According to r2SCAN on r2SCAN+rVV10 geometries, a Hf atom (in C8H19HfO3; bonded to 3 O, and to 2 O of the surface) of the adsorbed product of the step O-Hf(OtBu)3* + H2O → O-Hf(OH)(OtBu)2* + tBuOH (earlier: Hf(OtBu)4 binds at O-H and loses OtBu as tBuOH) on hydroxyl-covered monoclinic HfO<sub>2</sub>(-111) with OH densities of 2.3 nm⁻² (terminal) and 2.3 nm⁻² (bridging) (surface concentration Γ = 0.76 nm⁻²) (remark: the product may have lower forms) has a Bader charge of Hf (ground state) of 2.55 e, a Bader charge of Hf (with the core hole, counting its charge) of 2.69 e and an adsorbate's gain of Bader electrons with the core hole (which overstates the charge transfer) of 0.41.